Computed values

BEEF-vdW gives MgPt$_2$Al [P4/mmm, #123] a density of states within about 0.2 eV of the Fermi energy of 0.364 states/eV per atom.

vdW-DF-cx gives C$_2$ClNO [P$\bar{1}$, #2] (remark: without LO-TO splitting) a highest Γ-point phonon frequency of 2212 cm^-1.